| Crystal | Space group | Method | Remark | Result |
|---|---|---|---|---|
| AlB2-type MoB$_{2}$ | - | LDA | - | density of states within about 0.4 eV of the Fermi level 0.488 states/eV per atom |
| HfZrAsP | P$\bar{6}$m2, hexagonal | PBEsol | without LO-TO splitting | highest zone-center phonon 390 cm⁻¹ |